DFT results

HSE06 on r2SCAN geometries predicts that a Zn atom (bonded to 5 O at 1.88 to 2.32 Å) in amorphous indium gallium zinc oxide with an atomic ratio of In:Ga:Zn = 2:1:3 (pristine, quenched model 6) (remark: such values missed their lab check; a learned potential made the glass) has a quadrupole coupling C_Q of ⁶⁷Zn of -32.5 MHz.
r²SCAN gives a Zn atom (bonded to 4 O; 3.71 Å from the defect) at an O vacancy (charge 0; the missing O was bonded to 2 Ga and 1 Zn; nearest metals Ga at 1.7 Å, Zn at 1.9 Å, Ga at 2.9 Å, Ga at 3.0 Å and Ga at 3.6 Å) in a-Ga-Zn-O (cation ratio Ga:Zn = 1:1) (remark: such values missed their lab check; a learned potential made the glass; includes a lasting rearrangement of the glass) a quadrupole coupling C_Q of ⁶⁷Zn of 20.8 MHz and a field-gradient asymmetry η of 0.65.
r²SCAN gives a Zn atom (bonded to 4 O at 1.91 to 2.09 Å) in a-In-Zn-O (cation ratio In:Zn = 1:2) (pristine, quenched model 3) (remark: such values missed their lab check; a learned potential made the glass) a quadrupole coupling C_Q of ⁶⁷Zn of 26.4 MHz and a field-gradient asymmetry η of 0.59.
HSE06 on r2SCAN geometries predicts that a Zn atom (bonded to 4 O; 3.65 Å from the defect) at an O vacancy holding one H (charge +1; as H on metal; the missing O was bonded to 4 Zn; nearest metals Zn at 1.8 Å, Zn at 2.1 Å, Zn at 2.7 Å, Zn at 2.8 Å and Ga at 3.5 Å) in amorphous indium gallium zinc oxide with an atomic ratio of In:Ga:Zn = 1:3:6 (remark: such values missed their lab check; a learned potential made the glass) has a quadrupole coupling C_Q of ⁶⁷Zn of 25.9 MHz.
HSE06 on r2SCAN geometries predicts that a Zn atom (with a share of the trapped electrons; neighbours O at 1.85 and 2.10 Å; nearest metal Zn at 2.42 Å; 3.02 Å from the defect) at interstitial H (charge -1; as a hydroxyl; nearest metals Zn at 2.4 Å, Zn at 2.4 Å, In at 2.6 Å, Zn at 2.7 Å and In at 2.9 Å) in a-In-Zn-O (cation ratio In:Zn = 1:5) (remark: such values missed their lab check; a learned potential made the glass; it may ionize in a larger cell; metals trap two of the electrons, and in HSE06 such forms are almost never as stable as charge +1; the sign means little, as η is near 1) has a quadrupole coupling C_Q of ⁶⁷Zn of -43.9 MHz and a field-gradient asymmetry η of 0.96.
r²SCAN predicts that a Zn atom (bonded to 4 O at 1.93 to 2.13 Å) in a-Ga-Zn-O (cation ratio Ga:Zn = 1:2) (pristine, quenched model 4) (remark: such values missed their lab check; a learned potential made the glass) has a quadrupole coupling C_Q of ⁶⁷Zn of 16.8 MHz and a field-gradient asymmetry η of 0.67.
LAK on r2SCAN geometries predicts that a Zn atom (bonded to 3 O; to 4 O without the defect; 2.98 Å from the defect) at interstitial H (charge -1; as a hydroxyl; nearest metals Zn at 2.4 Å, Zn at 2.4 Å, Zn at 2.5 Å, Ga at 2.6 Å and Zn at 2.8 Å) in a-Ga-Zn-O (cation ratio Ga:Zn = 1:5) (remark: such values missed their lab check; a learned potential made the glass; metals trap two of the electrons, and in HSE06 such forms are almost never as stable as charge +1) has a quadrupole coupling C_Q of ⁶⁷Zn of -21.3 MHz.
HSE06 on r2SCAN geometries predicts that a Zn atom (bonded to 4 O; 3.99 Å from the defect) at an O vacancy with one H 3.5 Å away (charge -1; as H on metal; the missing O was bonded to 1 In and 3 Zn; the metals nearest to the vacant site are Zn at 1.5 Å, Zn at 2.0 Å, Zn at 2.1 Å, In at 2.1 Å and In at 3.5 Å) in a-In-Zn-O (cation ratio In:Zn = 1:3) (remark: such values missed their lab check; a learned potential made the glass; it may ionize in a larger cell; metals trap two of the electrons, and in HSE06 such forms are almost never as stable as charge +1; the sign means little, as η is near 1) has a quadrupole coupling C_Q of ⁶⁷Zn of -12.6 MHz.
LAK on r2SCAN geometries predicts that a Zn atom (bonded to 4 O; 3.81 Å from the defect) at interstitial H (charge -1; as a hydroxyl; nearest metals Zn at 2.6 Å, In at 2.6 Å, In at 2.9 Å, In at 2.9 Å and In at 3.0 Å) in amorphous In-Ga-Zn oxide (In:Ga:Zn = 2:1:2) (remark: such values missed their lab check; a learned potential made the glass; it may ionize in a larger cell; metals trap two of the electrons, and in HSE06 such forms are almost never as stable as charge +1) has a quadrupole coupling C_Q of ⁶⁷Zn of -23.5 MHz.
r²SCAN predicts that a Zn atom (bonded to 4 O; to 5 O without the defect; 2.38 Å from the defect) at an O vacancy with one H 3.5 Å away (charge -1; as H on metal; the missing O was bonded to 3 In and 1 Zn; the metals nearest to the vacant site are Zn at 1.5 Å, Zn at 1.7 Å, Zn at 1.8 Å, Zn at 2.4 Å and Zn at 3.2 Å) in amorphous-phase InGaZnO<sub>4</sub> (remark: such values missed their lab check; a learned potential made the glass; metals trap two of the electrons, and in HSE06 such forms are almost never as stable as charge +1; includes a lasting rearrangement of the glass) has a quadrupole coupling C_Q of ⁶⁷Zn of 26.8 MHz and a field-gradient asymmetry η of 0.29.